Computed values

According to hybrid DFT (HSE06), tetragonal CrPd4 [I4/m, #87] (remark: not the ground state) has a formation energy of -0.20 eV per atom.

At the hybrid DFT (HSE06) level, monoclinic C5Si3 [Pm, #6] shows a formation energy of 0.13 eV per atom.

At the hybrid DFT (HSE06) level, hexagonal Sc3In4Si2 [P-62m, #189] shows a formation energy of -0.28 eV per atom.

According to DFT (r2SCAN), orthorhombic Rb3K3Hg3TeSe2 [Imm2, #44] has a formation energy of -0.91 eV per atom.

According to BEEF-vdW, orthorhombic AgZrZn2 [Amm2, #38] has a formation energy of -0.11 eV per atom.

At the DFT (LDA) level, Cu2CdPbSTe3 [Cm] shows a formation energy of -0.08 eV per atom.

According to vdW-DF3-opt2, trigonal Sn3S2Te4 [P3m1, #156] has a formation energy of -0.18 eV per atom.

At the rSCAN level, cubic Y2CuIn [Fm-3m, #225] shows a formation energy of -0.41 eV per atom.

According to r2SCAN+SOC, orthorhombic W2NbCN2 [Imm2, #44] has a formation energy of -0.46 eV per atom.

According to hybrid DFT (HSE06), rhombohedral ZnLaPtAu [R3m, #160] (remark: doubtful: it includes the strain energy of another functional's geometry) has a formation energy of -0.86 eV per atom.

According to SCAN, orthorhombic Ca3PdAs4 [Immm, #71] (remark: doubtful: it includes the strain energy of another functional's geometry) has a formation energy of -1.01 eV per atom.

At the hybrid DFT (HSE06) level, MoAl [Pmma] shows a formation energy of -0.11 eV per atom.

According to DFT (r2SCAN), InGeAlTe3 [P3m1] has a formation energy of -0.23 eV per atom.

According to DFT (r2SCAN), tetragonal Pt5Au [P4/mmm, #123] has a formation energy of 0.02 eV per atom.

According to hybrid DFT (HSE06), LaAuO [P4/nmm] has a formation energy of -2.27 eV per atom.

According to SCAN, cubic W3Ru [Pm-3m, #221] has a formation energy of 0.29 eV per atom.